Simulation summary

orthorhombic La2(CN2)NBr (#65) | r²SCAN | E_hull 0.0 meV/atom | E_coh 5.97 eV per atom | crystallographic density Dx 5.20 g/cm^3